DFT results

Compound & System & Method & Remark & Isotropic average Tr(A)/3 of the ⁶⁹Ga hyperfine tensor [MHz] & Smallest-magnitude principal value of the ⁶⁹Ga hyperfine tensor [MHz] & Intermediate-magnitude principal component of the gallium-69 hyperfine interaction [MHz] & ⁶⁹Ga hyperfine tensor eigenvalue of greatest magnitude [MHz] \\
\hline
amorphous InGaZnO4 & Ga atom (neighbours O at 1.82, 1.84 and 1.90 Å; nearest metal In at 3.11 Å; 1.85 Å from the defect) with the most spin in its sphere at an O vacancy (charge +1; the missing O was bonded to 2 In and 1 Ga; nearest metals Ga at 1.9 Å, In at 2.1 Å, In at 3.0 Å, Ga at 3.7 Å and Ga at 3.7 Å) & LAK on r²SCAN geometries & not checked against measurements; a learned potential made the glass; it may ionize in a larger cell; the isotropic part lacks core polarization; this form is never the stable one in HSE06 & 2053 & 1991 & 1992 & 2176 \\